First-principles data

Crystal; Space group; Functional; Poisson's ratio νH in the Hill approximation; Longitudinal sound velocity vl (polycrystalline) [km s⁻¹]; Polycrystalline transverse sound velocity [km s⁻¹]; Elastic-constant Debye temperature TD [K]; expt.
cubic Laves phase LaAl2; Fd-3m; PBEsol; 0.224; 5.284; 3.153; 371.8; Debye temperature 331 K (calorimetric)
rock-salt scandium nitride; Fm-3m; r2SCAN; 0.187; 10.11; 6.276; 915.9; Debye temperature 721 K